With PBEsol, we obtain for Cr1 Fe2 Ni5 in I4/mmm, #139 (-2% biaxial strain parallel to (001)) (remark: doubtful) a magnetic moment per atom of 0.65 Bohr magnetons per atom.
With LDA, we obtain for Fe4CoAl2 in R-3m (at 4 GPa) a magnetic moment per atom of 0.96 Bohr magnetons per atom.
Calculations on Co1 Cu8 in I4/mmm, #139 with PBEsol yield a magnetic moment per atom of 0.11 Bohr magnetons per atom.
With HSE12, we obtain for Ac1 Br1 Fe1 O6 in P312, #149 (fixed AcFeO6I cell) (remark: doubtful) a magnetic moment per atom of 0.22 Bohr magnetons per atom.
With r²SCAN+SOC, we obtain for Cr1 Fe3 in Pm-3m, #221 (remark: doubtful) a magnetic moment per atom of 0.95 Bohr magnetons per atom.
With r2SCAN, we obtain for AlB2-type chromium diboride (+2% biaxial strain parallel to (0001)) a magnetic moment per atom of 0.68 Bohr magnetons per atom.
Calculations on Co7 Ni2 in P-31m, #162 with HSE06 yield a magnetic moment per atom of 1.77 Bohr magnetons per atom.
With PBEsol+SOC, we obtain for Co2NiPd in P4/nmm a magnetic moment per atom of 1.09 Bohr magnetons per atom.